## zirconium tin carbide MAX phase (No. 194)
phonons alone in PBEsol, at 300 K results
mean free path of electrons at 300 K: 9.6 nm

## LiHg3 (P63/mmc)
phonons alone in PBEsol, at 300 K results
mean free path of electrons at 300 K: 7.5 nm